DFT results

Compound & Symmetry & Theory & Remark & E$_{form}$ [eV/atom] \\
\hline
Hf$_3$Se$_5$Te$_3$W & P3m1 & GGA-PBE & doubtful: it includes the strain energy of another functional's geometry & -0.81 \\